First-principles data

[r²SCAN+rVV10] tetragonal AgNiPS4 (I4/mcm): E_form = -0.23 eV/atom